Calculations on the (11-20) surface of Ru2Ni3Cu2 in R3m (5.2 Å film) with GGA-PBEsol yield a work function φ of 4.56 eV.
With GGA-PBEsol, we obtain for a (100)-oriented In₆Y surface in P4/nbm, tetragonal (9.8-Å-thick slab) a work function φ of 3.99 eV.
With MVS, we obtain for a (112̄0)-oriented AlRhCa₂ surface in R3m, rhombohedral (6.3-Å-thick slab) a work function φ of 3.17 eV.
Calculations on a (001)-oriented Ga₂Ta₃N surface in P4₁32, cubic (3.5-Å-thick slab) with r²SCAN+rVV10 yield a work function φ of 4.03 eV.
Calculations on a (101̄0)-oriented SnCo surface in P6₃/mmc, hexagonal (13.3-Å-thick slab) with r²SCAN yield a work function φ of 4.31 eV.
With HSE06, we obtain for a slab model of the (010) surface of AlGa₂Ru₃ (thickness ≈ 13 Å, indexed as {110} in the underlying cubic cell, In substituted for the outermost Ga) a work function φ of 4.46 eV.
Calculations on a (110)-oriented RhTi₂ surface in I4/mmm, tetragonal (6.4-Å-thick slab) with GGA-PBEsol yield a work function φ of 4.19 eV.
Calculations on a slab model of the (100) surface of ordered Hf₀.₈Ti₀.₂C (thickness ≈ 7 Å, indexed as {310} in the underlying cubic cell, Ge substituted for the outermost C) with GGA-PBEsol yield a work function φ of 3.84 eV.
With LDA, we obtain for a (112̄0)-oriented VTi₃C₂Sb₂ surface in P3m1, trigonal (8.0-Å-thick slab) a work function φ of 4.33 eV.
Calculations on a (110)-oriented CuFe₂Zr₃ surface in P4/mmm, tetragonal (4.4-Å-thick slab) with r²SCAN yield a work function φ of 3.76 eV.
With HSE06, we obtain for a (110)-oriented cerium disilicide surface in I4₁/amd, tetragonal (5.7-Å-thick slab) a work function φ of 3.62 eV.
With HISS, we obtain for the (100) surface of ZrGaSe in P4/nmm (9.1 Å film) a work function φ of 4.21 eV.